DFT results

Crystal  Space group  System  Theory  Result
tetragonal Sr2HfSnO6  I4/m  (001) biaxial strain, ε = +1.5%  GGA-PBEsol  theoretical bandgap energy 3.90 eV
orthorhombic KNi2F7  Cmmm  -  PBE+U  ΔHf -2.09 eV atom⁻¹